Simulation summary

amorphous Ti78Zr22 oxide by r2SCAN+rVV10 (remark: a learned potential made the glass; this method failed its lab check; its conductivities tend to be low) => Allen–Feldman thermal conductivity κAF at room temperature 1.16 W/(m·K), α(300 K) 0.439 mm²/s